Crystal  System  Theory  Remark  Result
amorphous In-Ga-Zn oxide (In:Ga:Zn = 2:3:1)  O atom (bonded to 1 In and 3 Ga at 1.88 to 2.40 Å), defect-free, quenched sample 3  HSE06 on r2SCAN geometries  such values missed their lab check; a learned potential made the glass  ¹⁷O quadrupole coupling constant (C_Q) 3.32 MHz
amorphous 2:1:1 indium-gallium-zinc oxide  O atom (of a hydroxyl; neighbours Zn at 2.07 Å (which has 4 O), Zn at 2.07 Å (4 O), In at 2.45 Å (4 O); H at 0.971 Å; 0.97 Å from the defect) at interstitial H (charge -1; as a hydroxyl; nearest metals Zn at 2.4 Å, Zn at 2.4 Å, Ga at 2.8 Å, In at 2.9 Å and Ga at 3.0 Å)  LAK on r2SCAN geometries  such values missed their lab check; a learned potential made the glass; it may ionize in a larger cell; metals trap two of the electrons, and in HSE06 such forms are almost never as stable as charge +1  ¹⁷O quadrupole coupling constant (C_Q) -6.35 MHz; quadrupolar asymmetry 0.73
amorphous 1:1:4 indium-gallium-zinc oxide  O atom (bonded to 1 Ga and 2 Zn; 3.23 Å from the defect) at an O vacancy holding one H (charge -1; as H on metal; the missing O was bonded to 1 Ga and 2 Zn; nearest metals Zn at 1.4 Å, Ga at 1.8 Å, Zn at 2.0 Å, Zn at 3.4 Å and In at 3.6 Å)  LAK on r2SCAN geometries  such values missed their lab check; a learned potential made the glass; it may ionize in a larger cell; metals trap two of the electrons, and in HSE06 such forms are almost never as stable as charge +1  ¹⁷O quadrupole coupling constant (C_Q) 5.20 MHz
amorphous In-Ga oxide (In:Ga = 1:2)  O atom (bonded to 1 In and 2 Ga; 2.68 Å from the defect) at interstitial H (charge -1; as H on metal; nearest metals Ga at 1.6 Å, Ga at 2.2 Å, Ga at 2.6 Å, In at 2.8 Å and Ga at 3.1 Å)  LAK on r2SCAN geometries  such values missed their lab check; a learned potential made the glass; usually not the lowest form at this charge  ¹⁷O quadrupole coupling constant (C_Q) 4.60 MHz
amorphous In-Ga-Zn oxide (In:Ga:Zn = 2:1:3)  O atom (bonded to 1 In and 3 Zn; 2.50 Å from the defect) at interstitial H (charge -1; as a hydroxyl; nearest metals Zn at 2.3 Å, In at 2.5 Å, Zn at 2.6 Å, In at 2.8 Å and In at 2.8 Å)  r²SCAN  such values missed their lab check; a learned potential made the glass; it may ionize in a larger cell; metals trap two of the electrons, and in HSE06 such forms are almost never as stable as charge +1  ¹⁷O quadrupole coupling constant (C_Q) 2.59 MHz; quadrupolar asymmetry 0.23
indium gallium oxide (amorphous, 1 In per 1 Ga)  O atom (bonded to 2 In and 1 Ga; 3.68 Å from the defect) at interstitial H (charge +1; as a hydroxyl; nearest metals In at 2.4 Å, Ga at 2.4 Å, Ga at 2.5 Å, In at 2.6 Å and In at 3.8 Å)  HSE06 on r2SCAN geometries  such values missed their lab check; a learned potential made the glass  ¹⁷O quadrupole coupling constant (C_Q) 5.35 MHz
amorphous In-Ga-Zn oxide (In:Ga:Zn = 3:2:1)  O atom (bonded to 2 In and 2 Ga at 1.94 to 2.37 Å), defect-free, quenched sample 3  r²SCAN  such values missed their lab check; a learned potential made the glass  ¹⁷O quadrupole coupling constant (C_Q) -3.09 MHz; quadrupolar asymmetry 0.71
amorphous In-Ga-Zn oxide (In:Ga:Zn = 1:4:1)  O atom (bonded to 3 Ga at 1.86 to 1.91 Å), defect-free, quenched sample 7  r²SCAN  such values missed their lab check; a learned potential made the glass  ¹⁷O quadrupole coupling constant (C_Q) 4.34 MHz; quadrupolar asymmetry 0.60
amorphous In-Ga oxide (In:Ga = 2:1)  O atom (bonded to 2 In and 2 Ga at 1.85 to 2.34 Å), defect-free, quenched sample 6  HSE06 on r2SCAN geometries  such values missed their lab check; a learned potential made the glass  ¹⁷O quadrupole coupling constant (C_Q) 3.64 MHz
gallium zinc oxide (amorphous, 2 Ga per 1 Zn)  O atom (bonded to 3 Ga; 2.68 Å from the defect) at an O vacancy holding one H (charge -1; as H on metal; the missing O was bonded to 2 Ga and 1 Zn; nearest metals Ga at 1.6 Å, Zn at 1.8 Å, Ga at 3.1 Å, Zn at 3.4 Å and Ga at 3.5 Å)  LAK on r2SCAN geometries  such values missed their lab check; a learned potential made the glass; metals trap two of the electrons  ¹⁷O quadrupole coupling constant (C_Q) 5.52 MHz
amorphous 5:1:3 indium-gallium-zinc oxide  O atom (bonded to 1 Ga and 3 Zn; 2.88 Å from the defect) at an O vacancy (charge +2; the missing O was bonded to 2 In and 2 Zn; nearest metals In at 2.1 Å, Zn at 2.4 Å, In at 2.6 Å, Zn at 2.8 Å and Zn at 2.8 Å)  r²SCAN  such values missed their lab check; a learned potential made the glass; includes a lasting rearrangement of the glass  ¹⁷O quadrupole coupling constant (C_Q) -1.35 MHz; quadrupolar asymmetry 0.36
amorphous 5:1:6 indium-gallium-zinc oxide  O atom (bonded to 2 In and 2 Zn at 1.94 to 2.21 Å), defect-free, quenched sample 5  r²SCAN  such values missed their lab check; a learned potential made the glass  ¹⁷O quadrupole coupling constant (C_Q) 1.93 MHz; quadrupolar asymmetry 0.42
amorphous In-Ga oxide (In:Ga = 1:5)  O atom (bonded to 1 In and 2 Ga; 2.70 Å from the defect) at interstitial H (charge +1; as a hydroxyl; nearest metals Ga at 2.4 Å, Ga at 2.5 Å, Ga at 2.7 Å, Ga at 2.7 Å and In at 3.5 Å)  HSE06 on r2SCAN geometries  such values missed their lab check; a learned potential made the glass; includes a lasting rearrangement of the glass  ¹⁷O quadrupole coupling constant (C_Q) 5.24 MHz
gallium zinc oxide (amorphous, 1 Ga per 2 Zn)  O atom (bonded to 1 Ga and 3 Zn; to 1 Ga and 2 Zn without the defect; 3.22 Å from the defect) at interstitial H (charge -1; as H on metal; nearest metals Zn at 1.6 Å, Zn at 2.0 Å, Zn at 2.4 Å, Ga at 2.5 Å and Ga at 2.9 Å)  HSE06 on r2SCAN geometries  such values missed their lab check; a learned potential made the glass; usually not the lowest form at this charge; includes a lasting rearrangement of the glass  ¹⁷O quadrupole coupling constant (C_Q) 3.75 MHz
gallium zinc oxide (amorphous, 5 Ga per 1 Zn)  O atom (bonded to 3 Ga; 2.81 Å from the defect) at interstitial H (charge -1; as H on metal; nearest metals Ga at 1.6 Å, Ga at 1.6 Å, Ga at 2.9 Å, Ga at 3.0 Å and Ga at 3.3 Å)  LAK on r2SCAN geometries  such values missed their lab check; a learned potential made the glass; usually not the lowest form at this charge  ¹⁷O quadrupole coupling constant (C_Q) 5.70 MHz
indium zinc oxide (amorphous, 5 In per 1 Zn)  O atom (bonded to 3 In and 1 Zn; 2.63 Å from the defect) at an O vacancy holding two H (charge +2; as one H on metal and a hydroxyl; the missing O was bonded to 2 In and 1 Zn; nearest metals Zn at 1.9 Å, In at 2.3 Å, In at 2.5 Å, Zn at 2.7 Å and In at 3.4 Å)  HSE06 on r2SCAN geometries  such values missed their lab check; a learned potential made the glass  ¹⁷O quadrupole coupling constant (C_Q) 0.99 MHz
amorphous In-Zn oxide (In:Zn = 1:2)  O atom (bonded to 2 In and 2 Zn; 3.37 Å from the defect) at interstitial H (charge +1; as a hydroxyl; nearest metals Zn at 2.5 Å, In at 2.6 Å, Zn at 2.6 Å, Zn at 2.6 Å and In at 3.0 Å)  r²SCAN  such values missed their lab check; a learned potential made the glass; includes a lasting rearrangement of the glass  ¹⁷O quadrupole coupling constant (C_Q) -2.05 MHz; quadrupolar asymmetry 0.62
amorphous In-Zn oxide (In:Zn = 1:3)  O atom (bonded to 1 In and 3 Zn; 3.33 Å from the defect) at an O vacancy (charge 0; the missing O was bonded to 4 Zn; nearest metals Zn at 1.2 Å, Zn at 1.5 Å, Zn at 2.6 Å, Zn at 3.0 Å and Zn at 3.0 Å)  LAK on r2SCAN geometries  such values missed their lab check; a learned potential made the glass; it may ionize in a larger cell; includes a lasting rearrangement of the glass  ¹⁷O quadrupole coupling constant (C_Q) 2.13 MHz
amorphous 1:2:1 indium-gallium-zinc oxide  O atom (bonded to 1 In, 2 Ga and 1 Zn at 1.92 to 2.15 Å), defect-free, quenched sample 8  r²SCAN  such values missed their lab check; a learned potential made the glass; the sign means little, as η is near 1  ¹⁷O quadrupole coupling constant (C_Q) -1.52 MHz; quadrupolar asymmetry 1
amorphous In-Zn oxide (In:Zn = 2:1)  O atom (bonded to 4 In at 2.11 to 2.40 Å), defect-free, quenched sample 5  r²SCAN  such values missed their lab check; a learned potential made the glass  ¹⁷O quadrupole coupling constant (C_Q) 2.92 MHz; quadrupolar asymmetry 0.42
amorphous Ga2O3  O atom (bonded to 3 Ga at 1.86 to 2.13 Å), defect-free, quenched sample 7  HSE06 on r2SCAN geometries  such values missed their lab check; a learned potential made the glass  ¹⁷O quadrupole coupling constant (C_Q) 5.14 MHz
indium gallium oxide (amorphous, 3 In per 1 Ga)  O atom (bonded to 3 In; 3.17 Å from the defect) at an O vacancy holding one H (charge +1; as H on metal; the missing O was bonded to 3 In and 1 Ga; nearest metals In at 2.0 Å, In at 2.1 Å, Ga at 2.1 Å, In at 2.7 Å and Ga at 3.7 Å)  HSE06 on r2SCAN geometries  such values missed their lab check; a learned potential made the glass  ¹⁷O quadrupole coupling constant (C_Q) 3.90 MHz
indium zinc oxide (amorphous, 1 In per 5 Zn)  O atom (bonded to 2 In and 2 Zn; 3.54 Å from the defect) at interstitial H (charge -1; as H on metal; nearest metals Zn at 1.6 Å, Zn at 1.8 Å, Zn at 2.2 Å, Zn at 3.3 Å and Zn at 3.3 Å)  r²SCAN  such values missed their lab check; a learned potential made the glass; usually not the lowest form at this charge; includes a lasting rearrangement of the glass  ¹⁷O quadrupole coupling constant (C_Q) -2.58 MHz; quadrupolar asymmetry 0.53
amorphous 1:3:6 indium-gallium-zinc oxide  O atom (bonded to 2 Ga and 1 Zn; 3.06 Å from the defect) at an O vacancy (charge +2; the missing O was bonded to 1 Ga and 2 Zn; nearest metals Zn at 1.8 Å, Ga at 2.4 Å, Zn at 2.5 Å, Zn at 2.7 Å and Ga at 2.8 Å)  HSE06 on r2SCAN geometries  such values missed their lab check; a learned potential made the glass; includes a lasting rearrangement of the glass  ¹⁷O quadrupole coupling constant (C_Q) 4.56 MHz